Relaxed structures from a DFT study of atomic Cl adsorbed on Si-terminated PtSi(011) (axes b < a < c) precovered with 5.1 Cl per nm²

They can include metastable forms and reference structures, such as a clean host or a free molecule. Learned potentials proposed many of the starting structures, and made any amorphous part.

A slab (Cl9Pt48Si48), relaxed in rev-vdW-DF2 with the first 48 atoms held:
105
Lattice="13.2958 0 0 -5.9615 11.8844 0 0 0 22.5" pbc="T T F"
Si 6.135 1.099 6
Si 12.101 1.52 6
Si 1.321 4.07 6
Si 7.286 4.491 6
Si -3.494 7.041 6
Si 2.472 7.462 6
Si 4.988 10.012 6
Si -2.342 10.433 6
Pt 3.877 0.831 6.859
Pt 8.06 2.352 6.859
Pt -0.938 3.802 6.859
Pt 3.245 5.323 6.859
Pt 7.544 6.773 6.859
Pt -1.569 8.294 6.859
Pt 2.729 9.744 6.859
Pt 6.912 11.265 6.859
Pt 10.164 0.376 7.21
Pt 1.167 1.826 7.21
Pt 5.35 3.347 7.21
Pt 9.648 4.797 7.21
Pt 0.535 6.318 7.21
Pt 4.834 7.768 7.21
Pt -4.279 9.289 7.21
Pt 0.019 10.739 7.21
Si 7.906 0.108 8.069
Si 10.422 2.658 8.069
Si 3.091 3.079 8.069
Si 5.607 5.629 8.069
Si -1.723 6.051 8.069
Si 0.793 8.601 8.069
Si 6.758 9.022 8.069
Si -4.021 11.572 8.069
Si 4.608 0.151 9.099
Si 7.124 2.701 9.099
Si -0.206 3.122 9.099
Si 2.31 5.672 9.099
Si 8.275 6.093 9.099
Si -2.505 8.643 9.099
Si 3.461 9.065 9.099
Si 5.977 11.615 9.099
Pt 0.567 0.984 9.958
Pt 4.866 2.433 9.958
Pt 9.049 3.955 9.958
Pt 0.051 5.405 9.958
Pt 4.234 6.926 9.958
Pt 8.533 8.376 9.958
Pt -0.58 9.897 9.958
Pt 3.719 11.347 9.958
Pt 6.936 0.472 10.263
Pt 11.179 1.954 10.269
Pt 2.124 3.439 10.262
Pt 6.368 4.946 10.289
Pt -2.688 6.401 10.258
Pt 1.548 7.899 10.276
Pt 5.808 9.383 10.256
Pt -3.271 10.873 10.306
Si 2.849 1.302 11.093
Si 8.93 1.652 11.081
Si -1.96 4.262 11.081
Si 4.118 4.62 11.082
Si 6.544 7.244 11.135
Si -0.696 7.589 11.07
Si 1.703 10.216 11.078
Si 7.784 10.548 11.106
Si 9.197 7.564 12.225
Si -0.457 1.226 12.293
Si 5.529 1.644 12.286
Si 8.02 4.203 12.298
Si 0.708 4.595 12.294
Si 3.162 7.136 12.271
Si -1.603 10.132 12.285
Si 4.369 10.545 12.26
Pt 5.134 8.283 12.893
Pt 10.019 5.364 13.043
Pt 10.487 0.969 13.058
Pt 1.547 2.394 13.051
Pt 5.698 3.959 13.078
Pt 0.853 6.908 13.07
Pt -3.943 9.837 13.132
Pt 0.386 11.318 13.062
Pt 3.584 0.427 13.179
Pt 7.826 1.907 13.172
Pt -1.251 3.393 13.176
Pt 3.013 4.865 13.167
Pt -1.798 7.846 13.155
Pt 2.403 9.342 13.17
Pt 6.697 10.861 13.158
Pt 7.283 6.422 13.283
Si 1.32 0.147 14.112
Si 3.805 2.726 14.111
Si 9.772 3.138 14.112
Si -1.027 5.687 14.111
Si 4.99 6.135 14.098
Si 0.14 9.08 14.111
Si 2.645 11.63 14.103
Si 7.991 8.403 14.519
Cl 6.425 9.473 15.558
Cl 0.984 0.441 16.128
Cl 4.171 2.47 16.125
Cl 9.371 3.345 16.125
Cl -0.716 5.451 16.137
Cl 4.488 6.374 16.089
Cl -0.275 9.282 16.121
Cl 3.016 11.354 16.118
Cl 9.095 7.73 16.151

A slab (Cl9Pt48Si48), relaxed in rev-vdW-DF2 with the first 48 atoms held:
105
Lattice="13.2958 0 0 -5.9615 11.8844 0 0 0 22.5" pbc="T T F"
Si 6.135 1.099 6
Si 12.101 1.52 6
Si 1.321 4.07 6
Si 7.286 4.491 6
Si -3.494 7.041 6
Si 2.472 7.462 6
Si 4.988 10.012 6
Si -2.342 10.433 6
Pt 3.877 0.831 6.859
Pt 8.06 2.352 6.859
Pt -0.938 3.802 6.859
Pt 3.245 5.323 6.859
Pt 7.544 6.773 6.859
Pt -1.569 8.294 6.859
Pt 2.729 9.744 6.859
Pt 6.912 11.265 6.859
Pt 10.164 0.376 7.21
Pt 1.167 1.826 7.21
Pt 5.35 3.347 7.21
Pt 9.648 4.797 7.21
Pt 0.535 6.318 7.21
Pt 4.834 7.768 7.21
Pt -4.279 9.289 7.21
Pt 0.019 10.739 7.21
Si 7.906 0.108 8.069
Si 10.422 2.658 8.069
Si 3.091 3.079 8.069
Si 5.607 5.629 8.069
Si -1.723 6.051 8.069
Si 0.793 8.601 8.069
Si 6.758 9.022 8.069
Si -4.021 11.572 8.069
Si 4.608 0.151 9.099
Si 7.124 2.701 9.099
Si -0.206 3.122 9.099
Si 2.31 5.672 9.099
Si 8.275 6.093 9.099
Si -2.505 8.643 9.099
Si 3.461 9.065 9.099
Si 5.977 11.615 9.099
Pt 0.567 0.984 9.958
Pt 4.866 2.433 9.958
Pt 9.049 3.955 9.958
Pt 0.051 5.405 9.958
Pt 4.234 6.926 9.958
Pt 8.533 8.376 9.958
Pt -0.58 9.897 9.958
Pt 3.719 11.347 9.958
Pt 6.936 0.469 10.27
Pt 11.168 1.952 10.259
Pt 2.129 3.437 10.307
Pt 6.362 4.926 10.262
Pt -2.688 6.411 10.276
Pt 1.553 7.896 10.264
Pt 5.807 9.396 10.29
Pt -3.273 10.883 10.257
Si 2.844 1.288 11.106
Si 8.929 1.644 11.081
Si -1.96 4.265 11.07
Si 4.127 4.615 11.092
Si 6.524 7.238 11.081
Si -0.688 7.588 11.078
Si 1.714 10.207 11.08
Si 7.782 10.583 11.136
Si -0.457 1.21 12.225
Si 5.541 1.624 12.293
Si 8.029 4.176 12.294
Si 0.719 4.593 12.285
Si 3.23 7.162 12.286
Si 9.2 7.509 12.27
Si -1.589 10.115 12.259
Si 4.4 10.536 12.297
Pt -3.954 9.784 12.895
Pt 10.503 0.957 13.046
Pt 1.504 2.369 13.134
Pt 5.686 3.939 13.051
Pt 10.031 5.342 13.07
Pt 0.888 6.902 13.063
Pt 5.223 8.351 13.079
Pt 0.403 11.29 13.058
Pt 3.611 0.454 13.158
Pt 7.834 1.885 13.176
Pt -1.238 3.393 13.154
Pt 3.015 4.877 13.178
Pt 7.237 6.359 13.166
Pt -1.783 7.818 13.169
Pt 2.435 9.333 13.171
Pt 6.715 10.872 13.282
Si 3.78 2.728 14.113
Si 9.783 3.115 14.113
Si -1.003 5.679 14.112
Si 4.97 6.106 14.111
Si 7.485 8.695 14.1
Si 0.153 9.062 14.104
Si 2.662 11.624 14.113
Si 0.832 0.508 14.522
Cl -3.465 11.468 15.553
Cl 4.19 2.562 16.13
Cl 9.433 3.289 16.138
Cl -0.638 5.398 16.123
Cl 4.577 6.32 16.125
Cl 7.923 8.357 16.092
Cl -0.26 9.272 16.118
Cl 3.023 11.361 16.127
Cl -0.255 1.195 16.159

A slab (Cl9Pt48Si48), relaxed in rev-vdW-DF2 with the first 48 atoms held:
105
Lattice="13.2958 0 0 -5.9615 11.8844 0 0 0 22.5" pbc="T T F"
Si 6.135 1.099 6
Si 12.101 1.52 6
Si 1.321 4.07 6
Si 7.286 4.491 6
Si -3.494 7.041 6
Si 2.472 7.462 6
Si 4.988 10.012 6
Si -2.342 10.433 6
Pt 3.877 0.831 6.859
Pt 8.06 2.352 6.859
Pt -0.938 3.802 6.859
Pt 3.245 5.323 6.859
Pt 7.544 6.773 6.859
Pt -1.569 8.294 6.859
Pt 2.729 9.744 6.859
Pt 6.912 11.265 6.859
Pt 10.164 0.376 7.21
Pt 1.167 1.826 7.21
Pt 5.35 3.347 7.21
Pt 9.648 4.797 7.21
Pt 0.535 6.318 7.21
Pt 4.834 7.768 7.21
Pt -4.279 9.289 7.21
Pt 0.019 10.739 7.21
Si 7.906 0.108 8.069
Si 10.422 2.658 8.069
Si 3.091 3.079 8.069
Si 5.607 5.629 8.069
Si -1.723 6.051 8.069
Si 0.793 8.601 8.069
Si 6.758 9.022 8.069
Si -4.021 11.572 8.069
Si 4.608 0.151 9.099
Si 7.124 2.701 9.099
Si -0.206 3.122 9.099
Si 2.31 5.672 9.099
Si 8.275 6.093 9.099
Si -2.505 8.643 9.099
Si 3.461 9.065 9.099
Si 5.977 11.615 9.099
Pt 0.567 0.984 9.958
Pt 4.866 2.433 9.958
Pt 9.049 3.955 9.958
Pt 0.051 5.405 9.958
Pt 4.234 6.926 9.958
Pt 8.533 8.376 9.958
Pt -0.58 9.897 9.958
Pt 3.719 11.347 9.958
Pt 6.955 0.469 10.256
Pt 11.172 1.959 10.306
Pt 2.121 3.443 10.263
Pt 6.365 4.925 10.269
Pt -2.69 6.41 10.262
Pt 1.554 7.917 10.289
Pt 5.793 9.372 10.258
Pt -3.266 10.871 10.276
Si 2.85 1.302 11.078
Si 8.931 1.634 11.106
Si -1.966 4.273 11.093
Si 4.115 4.623 11.081
Si 6.521 7.233 11.081
Si -0.696 7.591 11.082
Si 1.73 10.215 11.135
Si 7.785 10.56 11.07
Si 4.382 10.534 12.225
Si -0.456 1.219 12.285
Si 5.516 1.631 12.26
Si 8.024 4.197 12.293
Si 0.715 4.615 12.286
Si 3.205 7.174 12.298
Si 9.189 7.565 12.293
Si -1.652 10.106 12.271
Pt 0.319 11.253 12.892
Pt 5.204 8.334 13.043
Pt 10.5 0.923 13.132
Pt 1.533 2.405 13.061
Pt 5.672 3.94 13.058
Pt 10.029 5.365 13.051
Pt 0.883 6.93 13.078
Pt -3.962 9.878 13.069
Pt 3.55 0.428 13.17
Pt 7.844 1.947 13.157
Pt -1.23 3.397 13.179
Pt 3.011 4.878 13.172
Pt 7.23 6.364 13.176
Pt -1.802 7.836 13.167
Pt 6.683 10.816 13.154
Pt 2.469 9.393 13.283
Si 1.287 0.166 14.111
Si 3.792 2.717 14.103
Si 9.801 3.118 14.112
Si -1.01 5.697 14.11
Si 4.957 6.109 14.112
Si 7.454 8.657 14.111
Si 0.175 9.105 14.098
Si 3.177 11.373 14.519
Cl 7.572 0.558 15.559
Cl 0.872 0.368 16.121
Cl 4.163 2.44 16.118
Cl 9.465 3.412 16.128
Cl -0.644 5.441 16.125
Cl 4.556 6.315 16.125
Cl 7.765 8.422 16.136
Cl -0.327 9.344 16.089
Cl 4.281 10.7 16.15

A slab (Cl9Pt48Si48), relaxed in rev-vdW-DF2 with the first 48 atoms held:
105
Lattice="13.2958 0 0 -5.9615 11.8844 0 0 0 22.5" pbc="T T F"
Si 6.135 1.099 6
Si 12.101 1.52 6
Si 1.321 4.07 6
Si 7.286 4.491 6
Si -3.494 7.041 6
Si 2.472 7.462 6
Si 4.988 10.012 6
Si -2.342 10.433 6
Pt 3.877 0.831 6.859
Pt 8.06 2.352 6.859
Pt -0.938 3.802 6.859
Pt 3.245 5.323 6.859
Pt 7.544 6.773 6.859
Pt -1.569 8.294 6.859
Pt 2.729 9.744 6.859
Pt 6.912 11.265 6.859
Pt 10.164 0.376 7.21
Pt 1.167 1.826 7.21
Pt 5.35 3.347 7.21
Pt 9.648 4.797 7.21
Pt 0.535 6.318 7.21
Pt 4.834 7.768 7.21
Pt -4.279 9.289 7.21
Pt 0.019 10.739 7.21
Si 7.906 0.108 8.069
Si 10.422 2.658 8.069
Si 3.091 3.079 8.069
Si 5.607 5.629 8.069
Si -1.723 6.051 8.069
Si 0.793 8.601 8.069
Si 6.758 9.022 8.069
Si -4.021 11.572 8.069
Si 4.608 0.151 9.099
Si 7.124 2.701 9.099
Si -0.206 3.122 9.099
Si 2.31 5.672 9.099
Si 8.275 6.093 9.099
Si -2.505 8.643 9.099
Si 3.461 9.065 9.099
Si 5.977 11.615 9.099
Pt 0.567 0.984 9.958
Pt 4.866 2.433 9.958
Pt 9.049 3.955 9.958
Pt 0.051 5.405 9.958
Pt 4.234 6.926 9.958
Pt 8.533 8.376 9.958
Pt -0.58 9.897 9.958
Pt 3.719 11.347 9.958
Pt 11.173 1.951 10.245
Pt 6.934 0.466 10.252
Pt 2.118 3.444 10.261
Pt 6.359 4.93 10.266
Pt -2.674 6.394 10.269
Pt 1.55 7.897 10.268
Pt 5.791 9.386 10.272
Pt -3.272 10.873 10.255
Si 2.837 1.304 11.084
Si 8.922 1.654 11.061
Si 4.114 4.619 11.079
Si 6.514 7.243 11.078
Si -0.693 7.583 11.078
Si 1.707 10.208 11.075
Si 7.777 10.567 11.095
Si -1.936 4.243 11.151
Si -0.462 1.223 12.286
Si 5.511 1.641 12.282
Si 8.012 4.209 12.264
Si 0.704 4.612 12.31
Si 3.209 7.16 12.29
Si 9.171 7.573 12.276
Si -1.595 10.133 12.274
Si 4.381 10.536 12.29
Pt 10.467 0.985 12.995
Pt 1.548 2.384 13.049
Pt -3.944 9.883 13.023
Pt 0.395 11.32 13.038
Pt 5.679 3.949 13.059
Pt 10 5.393 13.056
Pt 0.861 6.922 13.068
Pt -1.819 7.859 13.149
Pt 5.197 8.344 13.075
Pt 3.575 0.415 13.155
Pt 7.807 1.914 13.15
Pt 3.009 4.873 13.169
Pt 7.217 6.377 13.17
Pt 2.42 9.343 13.172
Pt 6.677 10.829 13.2
Pt -1.24 3.437 13.319
Si 1.316 0.128 14.141
Si 3.799 2.723 14.104
Si 9.703 3.181 14.088
Si 4.953 6.107 14.12
Si 7.461 8.672 14.113
Si 0.136 9.092 14.099
Si 2.639 11.647 14.086
Si -1.049 5.762 14.167
Cl -0.731 2.512 15.535
Cl 4.17 2.455 16.113
Cl 9.226 3.358 16.08
Cl 4.565 6.293 16.136
Cl 7.847 8.343 16.111
Cl -0.268 9.374 16.1
Cl 3.018 11.415 16.097
Cl 1.357 0.02 16.194
Cl -0.812 5.809 16.204

A slab (Cl9Pt48Si48), relaxed in rev-vdW-DF2 with the first 48 atoms held:
105
Lattice="13.2958 0 0 -5.9615 11.8844 0 0 0 22.5" pbc="T T F"
Si 6.135 1.099 6
Si 12.101 1.52 6
Si 1.321 4.07 6
Si 7.286 4.491 6
Si -3.494 7.041 6
Si 2.472 7.462 6
Si 4.988 10.012 6
Si -2.342 10.433 6
Pt 3.877 0.831 6.859
Pt 8.06 2.352 6.859
Pt -0.938 3.802 6.859
Pt 3.245 5.323 6.859
Pt 7.544 6.773 6.859
Pt -1.569 8.294 6.859
Pt 2.729 9.744 6.859
Pt 6.912 11.265 6.859
Pt 10.164 0.376 7.21
Pt 1.167 1.826 7.21
Pt 5.35 3.347 7.21
Pt 9.648 4.797 7.21
Pt 0.535 6.318 7.21
Pt 4.834 7.768 7.21
Pt -4.279 9.289 7.21
Pt 0.019 10.739 7.21
Si 7.906 0.108 8.069
Si 10.422 2.658 8.069
Si 3.091 3.079 8.069
Si 5.607 5.629 8.069
Si -1.723 6.051 8.069
Si 0.793 8.601 8.069
Si 6.758 9.022 8.069
Si -4.021 11.572 8.069
Si 4.608 0.151 9.099
Si 7.124 2.701 9.099
Si -0.206 3.122 9.099
Si 2.31 5.672 9.099
Si 8.275 6.093 9.099
Si -2.505 8.643 9.099
Si 3.461 9.065 9.099
Si 5.977 11.615 9.099
Pt 0.567 0.984 9.958
Pt 4.866 2.433 9.958
Pt 9.049 3.955 9.958
Pt 0.051 5.405 9.958
Pt 4.234 6.926 9.958
Pt 8.533 8.376 9.958
Pt -0.58 9.897 9.958
Pt 3.719 11.347 9.958
Pt 5.79 9.377 10.246
Pt 6.945 0.465 10.254
Pt 11.184 1.952 10.261
Pt 2.124 3.441 10.267
Pt 6.362 4.922 10.251
Pt -2.684 6.409 10.266
Pt 1.552 7.899 10.273
Pt -3.288 10.876 10.269
Si 2.847 1.295 11.078
Si 8.948 1.635 11.083
Si -1.957 4.263 11.079
Si 4.119 4.617 11.076
Si 6.533 7.231 11.062
Si -0.687 7.585 11.079
Si 1.717 10.204 11.096
Si 7.754 10.571 11.152
Si -0.434 1.211 12.312
Si 5.532 1.632 12.274
Si 8.052 4.177 12.282
Si 0.721 4.593 12.291
Si 3.213 7.155 12.291
Si 9.226 7.564 12.263
Si -1.583 10.109 12.276
Si 4.395 10.535 12.287
Pt 10.493 0.968 13.048
Pt 5.701 3.943 13.038
Pt 5.244 8.312 12.997
Pt 0.401 11.307 13.023
Pt 3.599 0.414 13.149
Pt 1.561 2.389 13.069
Pt 10.04 5.363 13.058
Pt 7.267 6.351 13.15
Pt 0.889 6.902 13.076
Pt -3.903 9.872 13.057
Pt 7.823 1.897 13.154
Pt -1.234 3.39 13.169
Pt 3.026 4.867 13.173
Pt -1.776 7.826 13.17
Pt 2.446 9.338 13.201
Pt 6.722 10.83 13.32
Si 3.825 2.714 14.099
Si 9.785 3.132 14.104
Si -1.003 5.68 14.12
Si 4.988 6.095 14.086
Si 7.551 8.613 14.09
Si 0.166 9.072 14.113
Si 2.621 11.634 14.139
Si 1.379 0.16 14.168
Cl 5.674 10.836 15.541
Cl 4.256 2.481 16.101
Cl 9.379 3.348 16.111
Cl -0.664 5.418 16.137
Cl 4.614 6.33 16.097
Cl 7.935 8.257 16.078
Cl -0.299 9.271 16.111
Cl 1.314 0.391 16.205
Cl 2.513 11.623 16.192

A slab (Cl8Pt48Si48), relaxed in rev-vdW-DF2 with the first 48 atoms held:
104
Lattice="13.2958 0 0 -5.9615 11.8844 0 0 0 22.5" pbc="T T F"
Si 6.135 1.099 6
Si 12.101 1.52 6
Si 1.321 4.07 6
Si 7.286 4.491 6
Si -3.494 7.041 6
Si 2.472 7.462 6
Si 4.988 10.012 6
Si -2.342 10.433 6
Pt 3.877 0.831 6.859
Pt 8.06 2.352 6.859
Pt -0.938 3.802 6.859
Pt 3.245 5.323 6.859
Pt 7.544 6.773 6.859
Pt -1.569 8.294 6.859
Pt 2.729 9.744 6.859
Pt 6.912 11.265 6.859
Pt 10.164 0.376 7.21
Pt 1.167 1.826 7.21
Pt 5.35 3.347 7.21
Pt 9.648 4.797 7.21
Pt 0.535 6.318 7.21
Pt 4.834 7.768 7.21
Pt -4.279 9.289 7.21
Pt 0.019 10.739 7.21
Si 7.906 0.108 8.069
Si 10.422 2.658 8.069
Si 3.091 3.079 8.069
Si 5.607 5.629 8.069
Si -1.723 6.051 8.069
Si 0.793 8.601 8.069
Si 6.758 9.022 8.069
Si -4.021 11.572 8.069
Si 4.608 0.151 9.099
Si 7.124 2.701 9.099
Si -0.206 3.122 9.099
Si 2.31 5.672 9.099
Si 8.275 6.093 9.099
Si -2.505 8.643 9.099
Si 3.461 9.065 9.099
Si 5.977 11.615 9.099
Pt 0.567 0.984 9.958
Pt 4.866 2.433 9.958
Pt 9.049 3.955 9.958
Pt 0.051 5.405 9.958
Pt 4.234 6.926 9.958
Pt 8.533 8.376 9.958
Pt -0.58 9.897 9.958
Pt 3.719 11.347 9.958
Pt 6.936 0.47 10.272
Pt 11.164 1.954 10.259
Pt 2.13 3.433 10.296
Pt 6.364 4.928 10.265
Pt -2.689 6.414 10.275
Pt 1.552 7.899 10.264
Pt 5.809 9.398 10.294
Pt -3.27 10.884 10.257
Si 2.844 1.287 11.128
Si 8.925 1.647 11.078
Si -1.963 4.268 11.068
Si 4.135 4.595 11.104
Si 6.527 7.239 11.082
Si -0.69 7.592 11.079
Si 1.715 10.21 11.08
Si 7.782 10.589 11.134
Si -0.475 1.217 12.213
Si 5.53 1.64 12.287
Si 8.024 4.185 12.295
Si 0.705 4.61 12.282
Si 3.226 7.181 12.283
Si 9.205 7.518 12.269
Si -1.593 10.126 12.258
Si 4.401 10.542 12.301
Pt -3.956 9.795 12.89
Pt 10.493 0.965 13.043
Pt 1.49 2.381 13.109
Pt 5.693 3.952 13.101
Pt 10.028 5.348 13.072
Pt 0.887 6.914 13.069
Pt 5.226 8.357 13.083
Pt 0.396 11.3 13.059
Pt 3.619 0.458 13.182
Pt 7.825 1.897 13.17
Pt -1.248 3.399 13.155
Pt 3.003 4.884 13.169
Pt 7.246 6.369 13.172
Pt -1.782 7.828 13.172
Pt 2.431 9.345 13.175
Pt 6.716 10.883 13.286
Si 3.778 2.735 14.118
Si 9.774 3.123 14.114
Si -1.009 5.688 14.113
Si 4.973 6.118 14.102
Si 7.49 8.708 14.106
Si 0.149 9.075 14.107
Si 2.654 11.637 14.114
Si 0.818 0.529 14.523
Cl -3.476 11.554 15.606
Cl -0.294 1.244 16.135
Cl 9.43 3.297 16.141
Cl -0.638 5.406 16.123
Cl 4.559 6.282 16.119
Cl 7.93 8.369 16.097
Cl -0.261 9.278 16.124
Cl 3.021 11.37 16.127
